First-principles data

| Formula | Symmetry | Case | Method | Remark | Result |
|---|---|---|---|---|---|
| rhombohedral Zr<sub>3</sub>O<sub>2</sub> | #167 | (10-11) slab, d<sub>slab</sub> = 9.2 Å | SevenNet-l3i5 (machine-learned potential) | - | surface energy 0.7 J/m2 |
| Mg<sub>4</sub>IrCu<sub>2</sub> | - | (0001)-oriented film, slab thickness of about 14 Å, indexed in the ordered cell, Mg atoms nearest the surface replaced with Al | optB88-vdW | - | work function 4.5 eV |
| orthorhombic RbSr<sub>2</sub>TaO<sub>5</sub> | #71 | (100) slab, d<sub>slab</sub> = 8.0 Å | MS-PBEl | doubtful: it includes the strain energy of another functional's geometry | surface energy 0.7 J/m2 |
| triclinic TaSnPtS<sub>6</sub> | #1 | Ta-site vanadium, site fraction 1/4 | SOGGA | - | spin polarisation near the Fermi level 8.58 %; net spin moment of the cell 2.664 μB; largest spin moment on one atom 1.923 μB |
| RbMnCl2Br | I4/mcm | neutral Rb vacancy, 40-atom cell | LDA | doubtful: the moment doesn't fit the electron count, so bands are partly filled on this k-mesh | net spin moment of the cell 0.648 μB; largest spin moment on one atom 4.614 μB |
| tetragonal CoNbGe<sub>2</sub> | #129 | (100) slab, d<sub>slab</sub> = 12.9 Å | PBEsol | - | surface energy 2.1 J/m2 |
| tetragonal Zn<sub>2</sub>SnSe<sub>4</sub> | #121 | Sn-site Sb, site fraction 1/5 | PBEsol | - | substitution energy 1.3 eV |
| TaSn3S4Se4 | P2/m | neutral S vacancy (next to 3 Sn), 24-atom cell, from the pure elements | r2SCAN+D3(BJ) | - | formation energy 2.2 eV |